Calculated properties

1. monoclinic Ac₂S₂Te₃ (C2): r²SCAN incompressibility 30 GPa